[GGA-PBEsol] Se2SiO6 (P21/c) (remark: doubtful: it includes the strain energy of another functional's geometry): formation enthalpy = -1.42 eV atom⁻¹
[PET-MAD-S 1.6 (machine-learned potential)] hafnium molybdenum oxide HfMoO₅ (#8), (0 1 0) surface, 3.8 Å film: surface energy per unit area = 0.43 J m⁻²
[HSE06@PBE] LaYO₃ (lanthanum yttriate) (#164): calculated smallest valence-to-conduction band gap at the same k-point = 5.684 eV
[LDA] niobium molybdenum sulfide NbMoS₄ (#12) (remark: doubtful: it includes the strain energy of another functional's geometry): formation enthalpy = -1.13 eV atom⁻¹
[LDA] cadmium zinc oxide CdZn₂O₃ (#156), nitrogen-on-oxygen substitution (next to 4 Zn), 8.33% N: calculated HOMO-LUMO gap = 0.000 eV
[GGA-PBEsol] Te2GeO6 (P21/c), (010) surface, 13.8 Å film: surface energy per unit area = 0.80 J m⁻²
[GGA-PBE] ordered TiNiSi₀.₅Ge₀.₅ (#31): average volume per atom = 13.6 A^3/atom
[GGA-PBE] ordered Na₀.₅Li₀.₅C (#44), beryllium-on-lithium substitution, 1 in 8: total spin moment per cell = 1 μB, maximum atom-resolved spin moment = 0.066 μB
[GGA-PBEsol] Co-Cu compound Co₂Cu (#164), iron-on-cobalt substitution (site 1 of 4), 4.17% Fe: near-Fermi-level density of states (DOS, window half-width ≈ 0.4 eV) = 0.901 states/eV per atom, spin polarization P close to the Fermi level = -52.75 %, total spin moment per cell = 38.29 μB, maximum atom-resolved spin moment = 2.484 μB
[GGA-PBEsol] GaAlP2 (R3m), (11-20) surface, 7.7 Å film: ⟨d_NN⟩ = 2.332 angstrom, slab thickness d between the centres of the outermost atoms = 6.239 angstrom, minimum atomic pair distance r_min = 2.318 angstrom
[r2SCAN+D3(BJ)-ATM] TiMo (Cmmm), neutral Ti vacancy, 32-atom cell, Ti-rich (remark: doubtful: it includes the strain energy of another functional's geometry): formation energy = 2.94 eV
[GGA-PBE] ZnO (zinc monoxide), film, in (10-10) orientation,, about 11 Å thick, with Ni for the outermost Zn: ⟨d_NN⟩ = 1.939 angstrom, thickness t measured between outermost atomic centres = 9.270 angstrom, nearest-neighbor distance between a substituted site and the rest of the film = 1.825 angstrom
[MACE-MPA-0 (machine-learned potential)] In3AsSb2 (Imm2), (010) surface, 20.7 Å film: surface energy per unit area = 0.39 J m⁻²
[PET-MAD-S 1.6 (machine-learned potential)] gallium aluminum phosphide Ga₂AlP₃ (#156): average volume per atom = 20.3 A^3/atom
[GGA-PBE] wurtzite CdSe (P63mc), (10-10) surface, 11.4 Å film: E_vac − E_CBM = 4.56 eV; vs measured: CdSe (hexagonal, P63mc): electron affinity 4.95 eV
[LDA] ordered Mg₀.₂₅Cd₀.₂₅Zn₀.₅O (#156): harmonic average of the effective mass of holes over crystal directions = 0.550 m_0